First-principles data

Formula & System & Theory & Lowest zone-centre optic mode frequency (negative when imaginary) [1/cm] \\
\hline
theta-CuGa$_{2}$ & -1.5% biaxial strain in the (001) plane & MACE-MPA-0 (machine-learned potential) & 72.10 \\